When Er8Co23PdB16 (Fmmm) is calculated with r2SCAN, the crystallographic density Dx is 9.62 g/cm3, the energy above the convex hull of competing phases is 32 meV per atom and the density of states at the Fermi energy is 0.26 per eV per atom. We ran r2SCAN+U on Co15CrF16O24Te8 (P1, triclinic) and found that its atomic volume is 13 Å3/atom. When O6Ra2TeZn (P-3m1, trigonal) is calculated with NEVPT2, the E(³T_2) of Ni²⁺ is 0.96 eV, the d–d excitation energy to the ³T_1(F) state of nickel(II) is 1.64 eV and the Ni²⁺ ³T_1(P) band position is 3.25 eV. When K2Pb2Ti2O7 (P-3) is calculated with r2SCAN, the magnetic moment per atom is 0.0 Bohr magnetons per atom. When Ag2PtS (Cmcm, orthorhombic) is calculated with r2SCAN, the atomic volume is 18 Å3/atom. When Tl2CuVTe4 (Fddd) is calculated with r2SCAN+rVV10, the atomic volume is 32 Å3/atom. We ran the study of doping limits (r2SCAN+rVV10, against HSE06's band edges) on kesterite AgCuSe4SnZn and found that its E_CBM − E_pin for n-type doping is 0.14 eV and its p-type dopability limit above the valence band edge is 0.13 eV. We ran r2SCAN+rVV10 on the Bi4Pb3Pd3 (001) surface (Fmmm, orthorhombic) and found that its surface energy per unit area is 0.5 J/m².